First-principles data

According to rev-vdW-DF2, the reaction Ni(CH3N(CH2)CH2CH2N(CH3)CH3)* → Ni* + CH3N(CH2)CH2CH2N(CH3)CH3* on Al/Ni-terminated NiAl(110) (remark: the saddle has no imaginary mode on a rigid slab; DFT didn't follow the whole path) has a Ni-N distance in the transition state (breaking bond) of 2.62 Å, a net Bader charge on the adsorbate in the transition state of -1.13 e and a zero-point correction to the forward barrier of -0.05 eV.

According to rev-vdW-DF2, the reaction Ni(Me-amd)* → Ni* + Me-amd* on Ni/Si-terminated NiSi(111) (Me-amd: N,N'-dimethylacetamidinate) has a Ni-N distance in the transition state (breaking bond) of 2.04 Å, a magnitude of the transition state's imaginary frequency (rigid slab) of 18 cm-1, a net Bader charge on the adsorbate in the transition state of -0.73 e and a zero-point correction to the forward barrier of -0.02 eV.

At the rev-vdW-DF2 level, the reaction Ni(iPr-dad)2* → Ni(iPr-dad)* + iPr-dad* on Ni-terminated δ-Ni2Si(100) (axes b < a < c) (iPr-dad: 1,4-diisopropyl-1,4-diazabutadiene) shows a Ni-N distance in the transition state (breaking bond) of 2.58 Å, a magnitude of the transition state's imaginary frequency (rigid slab) of 76 cm-1, a net Bader charge on the adsorbate in the transition state of -0.22 e and a zero-point correction to the forward barrier of 0.02 eV.